| Crystal | Space group | Method | Remark | ΔHf [eV/atom] |
|---|---|---|---|---|
| Zn₃Co₆Si₂Ge | No. 65 | GGA-PBEsol | doubtful: it relaxed to a cell whose proportions differ from the given one's by over 8% | -0.3 |
| ZnMgGeSe₄ | No. 82 | PBEsol+D3(BJ) | - | -0.6 |
| K₂SCl₆ | No. 12 | PET-MAD-S 1.6 (machine-learned potential) | - | -1.2 |
| ScSbS2 | P1 | rev-vdW-DF2 | - | -1.4 |
| Ag₂LiPd₃O₆ | No. 10 | SevenNet-0 (machine-learned potential) | - | -0.6 |
| Hf2PdAl3 | R-3m | GGA-PBEsol | - | -0.6 |
| In₃Hg₃AsP₂Se₃ | No. 8 | HSE06 hybrid DFT | - | -0.3 |
| AuBaGe₃ | No. 107 | HSE06 hybrid DFT | - | -0.5 |